4 ML MoS2 film with layer sequence (AbA)(CaC)(BcB)(CbC), sites lettered from the bottom, anions in capitals / rev-vdW-DF2 (remark: not checked against measurements) / average electrostatic potential at the atoms of layer 2 relative to those of layer 1 (layers numbered from the bottom): 71.3 mV / average electrostatic potential at the atoms of layer 3 relative to those of layer 2 (layers numbered from the bottom): 61.7 mV / average electrostatic potential at the atoms of layer 4 relative to those of layer 3 (layers numbered from the bottom): -9.0 mV
3-layer stack of BN in Ab Bc Ab stacking, sites lettered from the bottom, anions in capitals / rev-vdW-DF2 with spin-orbit coupling (remark: not checked against measurements) / average electrostatic potential at the atoms of layer 2 relative to those of layer 1 (layers numbered from the bottom): 155.0 mV / average electrostatic potential at the atoms of layer 3 relative to those of layer 2 (layers numbered from the bottom): -155.0 mV
a 5-layer stack of WS2 in AbA BcB AbA BcB CbC stacking, sites lettered from the bottom, anions in capitals / r2SCAN+rVV10 (remark: not checked against measurements) / average electrostatic potential at the atoms of layer 2 relative to those of layer 1 (layers numbered from the bottom): -46.1 mV / sheet density of electrons donated by layer 1 to layer 2 above: 1.66 ×10¹² cm⁻² / average electrostatic potential at the atoms of layer 3 relative to those of layer 2 (layers numbered from the bottom): 54.7 mV / sheet density of electrons donated by layer 2 to layer 3 above: -1.73 ×10¹² cm⁻² / average electrostatic potential at the atoms of layer 4 relative to those of layer 3 (layers numbered from the bottom): -55.4 mV / sheet density of electrons donated by layer 3 to layer 4 above: 1.72 ×10¹² cm⁻²
3-layer WSe2 nanosheet with AbA BaB AbA interlayer registry, sites lettered from the bottom, anions in capitals / rev-vdW-DF2 with spin-orbit coupling (remark: not checked against measurements) / average electrostatic potential at the atoms of layer 2 relative to those of layer 1 (layers numbered from the bottom): 9.3 mV / average electrostatic potential at the atoms of layer 3 relative to those of layer 2 (layers numbered from the bottom): -9.3 mV
3L MoSe2 (AbA-BcB-CaC), sites lettered from the bottom, anions in capitals / LDA (remark: not checked against measurements) / average electrostatic potential at the atoms of layer 2 relative to those of layer 1 (layers numbered from the bottom): -53.6 mV / average electrostatic potential at the atoms of layer 3 relative to those of layer 2 (layers numbered from the bottom): -81.4 mV